trigonal CaF₆Mn (P312), La-on-Ca substitution, site fraction 1/6
functional: r2SCAN+rVV10
energy of substitution: -1.39 eV

tetragonal Al₆PtSr (P4/mmm), Pd-on-Pt substitution, site fraction 1/4
functional: DFT-PBEsol
energy of substitution: 0.72 eV

Pd3Au12In (P4/mmm), Fe substituting for Pd (site 1 of 2), 1 in 6
functional: r2SCAN+rVV10
remark: doubtful: it includes the strain energy of another functional's geometry
energy of substitution: 0.94 eV

tetragonal O₈SiSn₆ (I-4m2), Ti-on-Sn substitution, site fraction 1/12
functional: DFT-r2SCAN
energy of substitution: -0.98 eV

TaCoCuAl (P4mm), Fe substituting for Co, 1 in 8
functional: DFT-PBEsol
energy of substitution: 0.24 eV

AlB2-type B₂Zr, W-on-Zr substitution, site fraction 1/8
functional: r2SCAN+SOC
energy of substitution: 2.92 eV

rhombohedral F₆RuTl (R-3), Ti-on-Ru substitution, site fraction 1/4
functional: r2SCAN+rVV10
energy of substitution: -6.48 eV

monoclinic Be₅S₈Te₂Zn₅ (Cm), Au-on-Zn substitution (site 3 of 5), site fraction 1/10
functional: DFT-r2SCAN
energy of substitution: 2.28 eV